{"compound": "InSnSb", "space_group": "P63mc", "system": "-2.4% uniaxial strain along [0001]", "method": "DFT (PBEsol)", "energy relative to the unstrained cell [meV/atom]": 1.624, "uniaxial stress, positive in tension [GPa]": -0.807}
{"compound": "Ba2PbSnSe3S", "space_group": "Pm", "method": "optB88-vdW", "elastic Debye temperature [K]": 206.8}
{"compound": "TiNb2Mo", "space_group": "Fm-3m", "method": "DFT-LDA", "calculated band gap [eV]": 0.00}
{"compound": "monoclinic Ba₂La₂O₂SeS₂", "space_group": "No. 12", "method": "r2SCAN+D3(BJ)-ATM", "remark": "doubtful: it includes the strain energy of another functional's geometry", "energy of mixing from Ba2La2O2S3 and Ba2La2O2Se3 in the C2/m structure [meV/atom]": 20.11}
{"compound": "hexagonal CsPbCO₃F", "space_group": "No. 187", "system": "(0001)-plane biaxial strain: +1.5%, cell clamped out of plane", "method": "r2SCAN meta-GGA", "lowest optical phonon at the zone centre (negative if imaginary) [cm⁻¹]": -103.1}
{"compound": "tetragonal ScTaO₄ (scandium tantalate)", "space_group": "No. 141", "method": "r2SCAN0", "calculated smallest direct gap [eV]": 6.741}
{"compound": "rhombohedral CsRbSn₂O₃", "space_group": "No. 166", "system": "-0.8% (101̄0) biaxial strain", "method": "DFT-LDA", "remark": "without LO-TO splitting", "highest zone-center phonon [cm-1]": 679}
{"compound": "tetragonal molybdenum dioxide", "system": "+3.6% [110]/[001] shear strain", "method": "DFT (PBEsol)", "density of states within about 0.2 eV of the Fermi level [states/eV per atom]": 0.553, "spin polarisation near the Fermi level [%]": 34.43, "largest spin moment on one atom [μB]": 1.203, "energy relative to the unstrained cell [meV/atom]": 4.505, "shear stress [GPa]": 3.538}
{"compound": "orthorhombic Na₂ZnSiS₂Se₂", "space_group": "No. 42", "method": "DFT (PBEsol)", "lowest optical phonon at the zone centre (negative if imaginary) [cm⁻¹]": 60.57, "mean electronic relative permittivity": 4.806, "long-wavelength refractive index (mean over directions)": 2.192}
{"compound": "Sc2GaN3", "space_group": "I4/mmm", "system": "+2% biaxial strain in the (001) plane", "method": "mBJ", "calculated band gap [eV]": 1.49}
{"compound": "tetragonal CdZnS₂", "space_group": "No. 122", "method": "mBEEF", "volume [Å³/atom]": 22.6}
{"compound": "Ba2AuAs", "space_group": "Fm-3m", "system": "on the lattice of Ba2AuSb", "method": "GAM", "remark": "without LO-TO splitting", "highest zone-center phonon [cm-1]": 73}